Within PBE, K$_{3}$Co$_{2}$O$_{3}$(PO$_{4}$) in P1 is found to have an E$_{f}$ of -1.66 eV/atom.
Within r2SCAN+U, Ra5Mn2O9 in Imm2 is found to have an E$_{f}$ of -2.47 eV/atom.
Within r2SCAN, CeB$_{2}$C in Pmma is found to have an E$_{f}$ of -0.58 eV/atom.
Within r2SCAN, K2Fe2PdO5 in R32 is found to have an E$_{f}$ of -1.50 eV/atom.